Within r2SCAN, In2TeO6 [P321] is found to have a ΔE_f of -1.58 eV per atom.
RbTlO2 [R-3m] was studied in r2SCAN, where its electronic contribution to the dielectric constant from r2SCAN equals 4.69.
Within HSE06, Zn3(PO4)2 [P-1] is found to have a calculated smallest direct gap of 5.53 eV.
lutetium oxyfluoride [R3̄m] was studied in r2SCAN+D4, where its total magnetic moment per atom equals 0.00 μ_B/atom.